compound  symmetry  case  method  remark  result
amorphous ZnSnO3  -  reaction Zn-O + NH3 → Zn-NH2 + H-O of one molecule with one Zn-O bond, at one 1.91 Å bond picked as typical, with the attacked Zn bonded to 4 O, and the leaving O to 2 Zn and 1 Sn at angles of 103° and 117° to the bond, in the product  r2SCAN+rVV10  a learned potential made the glass; other bonds change too  Zn–O distance (attacked atom to leaving atom) 3.41 Å; Zn–N distance (attacked atom to the molecule's N) 1.95 Å; distance between the attacking molecule's nitrogen and the transferring hydrogen 2.23 Å; distance between the leaving-group oxygen and the transferring hydrogen 0.97 Å
hydroxylated monoclinic HfO2(001), with 7.6 bridging OH per nm²  -  C atom (bonded to 3 F and C; C-F 1.32 to 1.38 Å, C-C 1.56 Å) of intact adsorbed hexafluoroacetylacetone (enol), coverage 0.95 per nm²  PBEsol ΔSCF on r2SCAN+rVV10 geometries  its lab check passed, but had no case like this; at best metastable, as a reacted form is lower  C 1s core-level binding energy (CLBE, from the surface's pre-adsorption vacuum level, aligned to one measured peak) 297.57 eV
MgZn7Se8  F-43m  Mn on Mg's site, an ordered alloy, in the growth that favours it most, with chemical potentials relative to the elements of -1.87 eV for Mn and -2.8 eV for Mg  r2SCAN with HSE06 band edges  a lower state may be missing; the defect may not keep this charge in a larger cell; not checked against measurements  formation energy E_f of the defect with charge +3 for a Fermi level at the top of the valence band 0.99 eV
cassiterite (tin(IV) oxide)  -  diffusion of the Hf_Sn-Va_Sn complex, path: the lowest for long-range travel along one line, charge -4  HSE06  depends on the cell's size; not checked against measurements  lowest principal value of the migration dipole tensor, P_saddle − ⟨P_ground⟩ with the ground state averaged over its orientations (positive when it dilates the lattice) -10.2 eV; ΔP2 (ΔP1 ≤ ΔP2 ≤ ΔP3), principal values of the saddle-point elastic dipole minus the orientation-averaged ground-state dipole, positive = expansive -1.6 eV; maximum eigenvalue of the elastic dipole difference P_saddle − ⟨Pgs⟩, with ⟨ ⟩ the average over orientations (positive = expansive) 16.7 eV
α-cristobalite SiO2(101) surface with a single-silanol density of 4.9 nm⁻²  -  reaction O-Fe(acac)2* + H2O → O-Fe(OH)(acac)* + Hacac (co-reactant's ligand exchange; following O-H* + Fe(acac)3 → O-Fe(acac)2* + Hacac; the grafted Fe is bonded to one O of the surface), surface supercell of 1.63 nm²  transition-state theory on rev-vdW-DF2//r2SCAN+rVV10  r2SCAN+rVV10 missed its lab check on barriers; a higher saddle may lie on the way; a lower path may exist; the products lie above the transition state  base-10 logarithm of the rate constant (s⁻¹) at 300 °C, with the adsorbed state as the initial state 5.8; base-10 logarithm of the rate constant (s⁻¹) at 400 °C, with the adsorbed state as the initial state 6.8
quartz-type germanium oxide  -  sulfur-for-oxygen substitution (S_O), charge +1, spin 1/2, about C1 symmetry, nucleus: O with 2 Ge at 1.73 to 1.75 Å, 3.02 Å from the atom with the most spin  PBEsol on HSE06 geometries  a lower, rearranged state exists  ¹⁷O isotropic hyperfine coupling constant -3.06 MHz; uniaxial hyperfine constant b of the oxygen-17 nucleus (A∥ = a + 2b) -8.02 MHz; ¹⁷O quadrupole coupling constant -6.86 MHz; Voronoi spin population of the atom 0.049 electrons
gas-phase dissociative ionization e⁻ + AuCl(PMe3) → AuCl + PMe3⁺ + 2 e⁻  -  -  CCSD(T)//ωB97X-D3(BJ)  not checked against measurements  0 K thermochemical threshold energy 10.98 eV
Cu  Fm-3m  solute Co on the (111) surface, unreconstructed, with the B step (close-packed, with a triangular microfacet), on the vicinal (332) surface with terraces 11.7 Å wide, one Co per 7.6 Å of step, with Co attached to the step as an adatom  LDA on rescaled PBEsol geometries  -  μ(Co) 1.6 μ_B
non-crystalline In–Ga–Zn oxide with [In]:[Ga]:[Zn] = 2:1:2  -  O atom (bonded to 2 In and 2 Zn; to 2 In and 1 Zn without the defect; 3.46 Å from the defect) at an O vacancy (charge +2; the missing O was bonded to 1 In, 1 Ga and 1 Zn; nearest metals Ga at 1.9 Å, Zn at 2.0 Å, In at 2.6 Å, Ga at 3.3 Å and Ga at 3.3 Å)  LAK on r2SCAN geometries  such values missed their lab check; a learned potential made the glass; includes a lasting rearrangement of the glass  ¹⁷O quadrupolar coupling constant C_Q -1.71 MHz
6-layer WSe2 film with stacking AbA BcB CaC BcB CaC AbA, lettered from the bottom  -  bottom-up stacking notation, uppercase anions  HSE06 on r2SCAN+rVV10 geometries  not checked against measurements  layer 6 contribution to the VBM (layers counted from the bottom) 7 %; CBM energy at 0.56 of the distance from Γ to K, referenced to the top-surface vacuum level -3.679 eV; fraction of the CBM state localized on layer 1 from the bottom 12 %; fraction of the CBM state localized on layer 2 from the bottom 23 %; fraction of the CBM state localized on layer 3 from the bottom 25 %; fraction of the CBM state localized on layer 4 from the bottom 26 %
clean Rh(111)  -  ordered monolayer of the thiol C7H8S (R-SH → RS* + ½ H2, R = benzyl), surface density 4.6 molecules per nm², 2 in each cell  r2SCAN+rVV10 on rev-vdW-DF2 geometries  not checked against measurements  energy change per molecule on reaction of the gas with the uncoated surface (negative if energy is released) -2.41 eV; Φ_bare 5.25 eV
gaseous MoO2Cl2(thf)  -  name: dichlorodioxo(tetrahydrofuran)molybdenum  B2GP-PLYP-D3(BJ)//ωB97X-D3(BJ)  not checked against measurements  IP_vert 10.76 eV; adiabatic ionization potential (cation consists of loosely bound fragments) 9.52 eV; EA_v 0.84 eV; adiabatic electron affinity (anion is a weakly bound complex of fragments) 2.06 eV; vertical detachment energy of the anion (weakly bound fragments) 2.94 eV
low-density a-InGaZnO4 model with ρ = 5.24 g·cm⁻³  -  O atom (bonded to 2 Ga and 1 Zn; 2.81 Å from the defect) at an O vacancy with one H 4.2 Å away (charge -1; as H on metal; the missing O was bonded to 2 In and 1 Zn; the metals nearest to the vacant site are In at 1.6 Å, In at 1.8 Å, Zn at 2.2 Å, Zn at 2.6 Å and In at 3.4 Å)  LAK on r2SCAN geometries  such values missed their lab check; a learned potential made the glass; metals trap two of the electrons, and in HSE06 such forms are almost never as stable as charge +1; the sign means little, as η is near 1  ¹⁷O quadrupolar coupling constant C_Q 4.09 MHz
restructured bare β-Si3N4(0001) surface  -  one impact of a neutral 25 eV N atom, perpendicular impact, aimed 1.78 Å laterally from a N atom 0.8 Å beneath the top and 0.46 Å from a Si atom 1.9 Å beneath the top, 0 K slab, at the instant of greatest force on the projectile  r2SCAN  not checked against measurements; one trajectory, not a mean  relative potential energy (reference: substrate at rest, projectile far from the surface) 16.04 eV
TS1 for aqueous HF cleavage of the Nb-N bond in NbO(OH)2-NHNbO(OH)2, a cluster for the oxidised Nb nitride surface  -  3 further explicit waters, etchant at 1 mol/L, a path on which the metal first binds the new group; at this point: Nb-F forms  B3LYP-D4/C-PCM  -  Nb-N bond distance (bond to the leaving group) 2.286 Å; imaginary-mode frequency νi (magnitude) 79 1/cm; d(Nb–F) of the forming bond 3.034 Å; ∠(forming bond, bond to LG) 94 deg
BaF2(111)  -  reaction Ba* + NH3(g) → Ba(NH3)* at a top Ba atom (originally bonded to 7 F), 1.48 nm² cell  RPBE//r2SCAN+rVV10  not checked against measurements  ligand uptake energy (negative = exothermic) -0.22 eV